Simulation summary

When SnBiSbS₄ [R3m] is calculated with rVV10, the CBM effective mass is 0.23 m₀. When ThCN [C2/m] (-1% equibiaxial strain in (100)) is calculated with r²SCAN, the first-shell C bond distance (max.) is 1.252 Å and the strain perpendicular to the (100) plane is 0.694 %. We ran GGA-PBE on monoclinic silver orthovanadate and found that its mh* (harmonic average over directions) is 1.262 m₀. When Cs₂LiSbBr₆ [Amm2] is calculated with LDA (remark: doubtful: it includes the strain energy of another functional's geometry), the formation energy per atom is -1.51 eV/atom. When Ta2TiC3 [P-3m1] is calculated with GGA-PBE, the cell length a is 3.141 Å, the cell length c is 7.660 Å, the ρ is 11.31 g cm⁻³, the ⟨dNN⟩ is 2.212 Å, the shortest C nearest-neighbour distance is 2.202 Å and the first-shell C bond distance (max.) is 2.237 Å. We ran HSE06@PBE on In₂Ga₂AlN₅ [C222₁] (+1% strain along [010], no Poisson relaxation) and found that its calculated band gap is 1.58 eV. We ran PET-OMAD-S (machine-learned potential) on B2NP [R3m] (-1.6% biaxial strain in the (0001) plane) and found that its volume is 8.4 A^3/atom. We ran GGA-PBEsol on LiAuGa2 [Fm-3m] (on the lattice of LiIrGa2) and found that its C44 is 69.33 GPa and its Poisson's ratio (Voigt–Reuss–Hill average) is 0.426. When Au2ZnGeS4 [I-42m] (at 6 GPa) is calculated with GGA-PBEsol, the volume is 19.6 A^3/atom. When MnFe₃ [Pmm2] (+1.6% equibiaxial strain in (010)) is calculated with GGA-PBE, the electronic density of states near the Fermi level (within about 0.2 eV) is 1.196 states/eV per atom, the mean magnitude of the group velocity on the Fermi surface is 2.840 10⁵ m/s, the elastic strain energy is 9.892 meV atom⁻¹ and the half-trace of the in-plane stress tensor (compression negative) is 9.274 GPa. When ordered Sn₀.₂₅Ge₀.₃₇₅Si₀.₃₇₅ [P3m1] is calculated with MACE-MPA-0 (machine-learned potential), the modulus of rigidity (Hill average) is 30.94 GPa, the VRH Young's modulus is 79.59 GPa, the C11 is 101.3 GPa, the C12 is 45.56 GPa, the C13 is 34.78 GPa and the C33 is 126.9 GPa. We ran LDA on BaGeBr₄ [P4/nmm] and found that its mh* (harmonic average over directions) is 0.893 m₀.